Simulation summary

rev-vdW-DF2 run on β-Si3N4(0001) surface terminated with 6.0 NH2 and 6.0 NH per nm², band of the bend of CH bonded to two C (the 3rd highest in wavenumber of 9 such; 2 modes per cell) at the reacting site after the step N-H* + SiPh(OMe)3 → N-SiPh(OMe)2* + MeOH, computational cell 1.5 nm² in area (remark: not checked against measurements; the product may have lower forms) finished: infrared intensity per cell for polarization perpendicular to the surface = 0.9 km/mol
r2SCAN+rVV10//rev-vdW-DF2 run on the reaction MoHCp(CO)3* → MoH(cyclo[CCHCHCHCH])(CO)3* + H* on Mo(110) precovered with 11.4 O per nm², 1.75 nm² cell (remark: the same calculation in rev-vdW-DF2 missed its lab check on clean surfaces' barriers; the layer has a lower arrangement that the search missed; the barrier may be far too high, as the path may not begin at the reactant's lowest pose) finished: ETS − E(gas-phase reactant) = -0.89 eV
DFT (PBEsol) run on a 3-atom Fe cluster on monolayer WS2, lowest form found, unreacted with the surface (remark: the same calculation in r2SCAN+rVV10 missed its lab check; rests on an intact structure that is metastable against reacting with the surface; the flat form isn't level) finished: cluster binding energy per atom vs. separated adatoms on the surface (positive = bound) = 0.57 eV, dissociation energy for loss of one atom as an isolated adatom = 1.07 eV, E_form per atom (vs. bulk metal) = 2.51 eV, per-atom atomisation energy of the adsorbed cluster into gas-phase atoms, leaving the clean slab = 3.14 eV
r2SCAN+rVV10 run on short-circuited Ru(0001)/HfO2(111)/Ru(0001) capacitor with a polar Pca2_1 film, 6 cation planes thick, hcp Ru strained to fit the film, abrupt single-domain model, polarization counted from cubic fluorite, with 1/2 O removed and 1/2 N added for each outermost cation at its top interface, polarized toward the top interface (remark: not checked against measurements) finished: shift in the top-electrode electron injection barrier, referenced to the stoichiometric interface = -0.41 eV
DFT (r2SCAN) run on amorphous indium-zinc oxide (1:3 In:Zn), O atom (bonded to 2 In and 2 Zn; 3.67 Å from the defect) at an O vacancy holding two H (charge +2; as one H on metal and a hydroxyl; the missing O was bonded to 3 In and 1 Zn; nearest metals Zn at 1.7 Å, In at 2.0 Å, In at 2.6 Å, In at 3.0 Å and In at 3.6 Å) (remark: such values missed their lab check; a learned potential made the glass) finished: electric quadrupole coupling constant C_Q of the O-17 nucleus = 2.66 MHz, quadrupolar asymmetry parameter ηQ = 0.85
DFT (r2SCAN) run on TaN (P-6m2), I migration by the interstitial mechanism, at rest I takes a site of N and pushes that atom out (remark: not checked against measurements; the small cell strains the interstitial, raising its energy; the small cell strains the saddle, raising its energy; a lower path may have been missed) finished: classical (001) in-plane migration barrier (no ZPE) = 5.87 eV, ZPE-corrected diffusion barrier in the (001) plane = 5.86 eV
DFT (r2SCAN) run on an O vacancy holding one H in amorphous In-Hf oxide (In:Hf = 5:1), charge +1, with H bonded to In at 1.86 Å, In at 2.01 Å, and 2.64 Å from the nearest O (remark: a learned potential made the glass; this method's wavenumbers just missed their lab check) finished: highest H vibrational frequency in the harmonic approximation = 1504 cm⁻¹, Bader charge of the hydrogen atom = -0.46 e
rev-vdW-DF2 run on elementary step Ir(cyclo[C(CHCH3)CHCHCHCH])(ads) → Ir(ads) + cyclo[C(CHCH3)CHCHCHCH](ads) on Ir(111) at an N precoverage of 3.9 nm⁻², slab area 1.03 × 10⁻¹⁴ cm² per cell (remark: this method missed its lab check on clean surfaces' barriers; DFT didn't follow the whole path) finished: activation barrier relative to the adsorbed reactant = 2.37 eV, transition-state energy relative to the separately adsorbed products = 2.01 eV, ΔEa,app (covered − clean), with gas-phase reference states = 1.72 eV